With DFT (PBE), we obtain for HfGeSi₄N₈ in Pm, no. 6 (remark: doubtful: it includes the strain energy of another functional's geometry) an excess enthalpy over a mechanical mixture of P21/m GeSi₂N₄ and P21/m HfSi₂N₄ of 30.69 meV/atom.